Computed values

We ran r²SCAN+rVV10 on a polar tetragonal (P4mm) PbZr0.5Ti0.5O3(001) slab between the (001) faces of two short-circuited palladium electrodes (thickness 17 cation planes, (Zr,Ti)O2 terminal planes, ordered Zr/Ti alloy, electrode fcc Pd matched to the film lattice, ideal abrupt monodomain model) (remark: not checked against measurements) and found that its lower principal strain of the electrode to fit the film (positive if tensile) is 2.3 % and its higher principal strain of the electrode to fit the film (positive if tensile) is 2.3 %. We ran r²SCAN+rVV10 on the V(110)/w-GaN(0001)/V(110) capacitor in short circuit (N = 8 cation layers, bcc V electrodes in-plane strained to the film, one domain) (remark: not checked against measurements) and found that its lower principal strain of the electrode to fit the film (positive if tensile) is -2.4 % and its higher principal strain of the electrode to fit the film (positive if tensile) is 4.1 %. We ran r²SCAN+rVV10 on a shorted capacitor of wurtzite Ga0.67Sc0.33N (0001) between N-ended HfN(111) electrodes (8 cation planes thick, ordered alloy with zigzag chains of the rarer cation, rock-salt HfN strained to fit the film, abrupt single-domain model) (remark: not checked against measurements) and found that its lower principal strain of the electrode to fit the film (positive if tensile) is 3.6 % and its higher principal strain of the electrode to fit the film (positive if tensile) is 3.6 %.